First-principles data

compound	symmetry	case	theory	remark	result
rock-salt titanium carbide	Fm-3m, No. 225	substitutional S on the C site, 1 in 27	GGA-PBEsol	-	electronic DOS in a window of about ±0.4 eV centered on the Fermi energy 0.193 states/eV per atom
cubic Ba4SrSn3O12	Im-3m, No. 229	neutral Sn self-interstitial, 40-atom cell	GGA-PBEsol	-	electronic DOS in a window of about ±0.4 eV centered on the Fermi energy 0.000 states/eV per atom
trigonal Sn2Ge3C	P3m1, No. 156	substitutional N on the C site, 1 in 4	LAK	-	electronic DOS in a window of about ±0.4 eV centered on the Fermi energy 0.144 states/eV per atom
orthorhombic Mg2Ir3Zn3	Amm2, No. 38	-	DFT-LDA	-	electronic DOS in a window of about ±0.4 eV centered on the Fermi energy 0.526 states/eV per atom
tetragonal CaRuB	P4/nmm, No. 129	-	DFT-LDA	-	electronic DOS in a window of about ±0.4 eV centered on the Fermi energy 0.563 states/eV per atom
Ru2Al3	I4/mmm	Cr substituting for Ru, 1 in 10	r²SCAN	-	electronic DOS in a window of about ±0.4 eV centered on the Fermi energy 0.254 states/eV per atom; spin polarization near EF -6.31 %; total spin magnetic moment of the cell 3.298 μ_B; largest local spin magnetic moment μ_spin 3.042 μ_B
Sc6Cu5Zn	Cmmm	-	WC	-	electronic DOS in a window of about ±0.4 eV centered on the Fermi energy 0.835 states/eV per atom
monoclinic Sn2Si4C3Ge3	Pm, No. 6	neutral Si monovacancy (site 3 of 4), 24-atom cell	r2SCAN+rVV10	-	electronic DOS in a window of about ±0.4 eV centered on the Fermi energy 0.230 states/eV per atom
tetragonal CaCu4As2	P42/mnm, No. 136	-	GGA-PBEsol	-	electronic DOS in a window of about ±0.4 eV centered on the Fermi energy 0.234 states/eV per atom
monoclinic Mn5Fe5Ga2	C2/m, No. 12	substitutional Mo on the Fe site (next to 3 Fe, 3 Ga and 6 Mn), 20% Mo	GGA-PBEsol	doubtful	electronic DOS in a window of about ±0.4 eV centered on the Fermi energy 0.998 states/eV per atom; spin polarization near EF 11.17 %; total spin magnetic moment of the cell 6.31 μ_B; largest local spin magnetic moment μ_spin 1.831 μ_B
orthorhombic CaNiSi2	Cmcm, No. 63	-	HISS	-	electronic DOS in a window of about ±0.4 eV centered on the Fermi energy 0.235 states/eV per atom
NbWMoS6	P3m1	Sb substituting for S (site 1 of 6), 1 in 24	HSE12	-	electronic DOS in a window of about ±0.4 eV centered on the Fermi energy 0.111 states/eV per atom
monoclinic Ta2CdBr6	C2/m, No. 12	-	rev-vdW-DF2	-	electronic DOS in a window of about ±0.4 eV centered on the Fermi energy 0.337 states/eV per atom
Rh2Pd	I4/mmm	Ru substituting for Rh, 1 in 18	HSE	-	electronic DOS in a window of about ±0.4 eV centered on the Fermi energy 1.075 states/eV per atom
tetragonal Co2NiCuAl4	P4mm, No. 99	-	r²SCAN	-	electronic DOS in a window of about ±0.4 eV centered on the Fermi energy 0.385 states/eV per atom
trigonal HfNbSn2S8	P3m1, No. 156	substitutional Br on the S site (site 7 of 8), 1 in 24	HSE06+D3(BJ)	doubtful: the cells may differ in a second way, such as a distortion that only some of them made, so their differences needn't come from the stated change	electronic DOS in a window of about ±0.4 eV centered on the Fermi energy 0.227 states/eV per atom
trigonal TaNbN2	P-3m1, No. 164	neutral Nb monovacancy, 36-atom cell	r2SCAN+rVV10	-	electronic DOS in a window of about ±0.4 eV centered on the Fermi energy 0.317 states/eV per atom
monoclinic YPd4Zn8	C2/m, No. 12	substitutional Cd on the Zn site (12-fold site), 1 in 16	r²SCAN	-	electronic DOS in a window of about ±0.4 eV centered on the Fermi energy 0.421 states/eV per atom
HfSnS3Te	Cm	neutral S-on-Te antisite (next to 3 Hf), 24-atom cell	r2SCAN+D3(BJ)-ATM	-	electronic DOS in a window of about ±0.4 eV centered on the Fermi energy 0.061 states/eV per atom
cubic WPd12	Im-3, No. 204	-	r²SCAN	-	electronic DOS in a window of about ±0.4 eV centered on the Fermi energy 1.092 states/eV per atom
monoclinic CuCo2Ge2	P2/c, No. 13	substitutional Al on the Ge site (9-fold site), 1 in 12	r²SCAN	-	electronic DOS in a window of about ±0.4 eV centered on the Fermi energy 0.460 states/eV per atom; spin polarization near EF -3.84 %; total spin magnetic moment of the cell 5.017 μ_B; largest local spin magnetic moment μ_spin 0.803 μ_B
Nb5Al3	I4/mcm	-	HSE	-	electronic DOS in a window of about ±0.4 eV centered on the Fermi energy 0.519 states/eV per atom
rhombohedral Pd3NiSe6	R3, No. 146	neutral Pd monovacancy (site 3 of 3), 30-atom cell	GGA-PBEsol	-	electronic DOS in a window of about ±0.4 eV centered on the Fermi energy 0.547 states/eV per atom
Ir4Co2Ru3	Immm	-	DFT-LDA	-	electronic DOS in a window of about ±0.4 eV centered on the Fermi energy 1.059 states/eV per atom
hexagonal Zr10Ga3Sb3	P-62m, No. 189	-	DFT-LDA	-	electronic DOS in a window of about ±0.4 eV centered on the Fermi energy 0.639 states/eV per atom
monoclinic SrCa2Ag9	C2/m, No. 12	-	OFR2	-	electronic DOS in a window of about ±0.4 eV centered on the Fermi energy 0.413 states/eV per atom
tetragonal Ti3IrO	I4/mcm, No. 140	neutral O monovacancy, 30-atom cell	r2SCAN+D3(BJ)-ATM	-	electronic DOS in a window of about ±0.4 eV centered on the Fermi energy 0.741 states/eV per atom
Hf4Nb2TiC7	Imm2	neutral C vacancy (site 6 of 7), 28-atom cell	r2SCAN+SOC	-	electronic DOS in a window of about ±0.4 eV centered on the Fermi energy 0.227 states/eV per atom
monoclinic In4TeS	C2/m, No. 12	-	BLYP	-	electronic DOS in a window of about ±0.4 eV centered on the Fermi energy 0.224 states/eV per atom
trigonal W5AlN6	P3m1, No. 156	-	HISS	-	electronic DOS in a window of about ±0.4 eV centered on the Fermi energy 0.449 states/eV per atom
trigonal K3Ta2PbO9	P-3m1, No. 164	neutral O monovacancy (next to 1 Pb and 1 Ta), 30-atom cell	mBEEF	-	electronic DOS in a window of about ±0.4 eV centered on the Fermi energy 0.001 states/eV per atom
CoNi8	I4/mmm	-	r²SCAN	-	electronic DOS in a window of about ±0.4 eV centered on the Fermi energy 1.086 states/eV per atom; spin polarization near EF -74.56 %; largest local spin magnetic moment μ_spin 2.070 μ_B